DFT results

When Al4Te4BrClI2 (P1) is calculated with rev-vdW-DF2, the average electron effective mass is 0.35 m0.
We ran r2SCAN meta-GGA on SnBr4 (C2/c) (at 8 GPa) and found that its average electron effective mass is 0.44 m0.